Q: What does r²SCAN+rVV10 with HSE06 band edges give for a strontium-site vacancy in Sr$_{2}$MgSb$_{2}$ (Cmc2$_{1}$, no. 36) (4a position (0, 0.03, 0), optimal growth conditions for forming this defect)?
A: The formation energy with the Fermi level at midgap is 1.58 eV.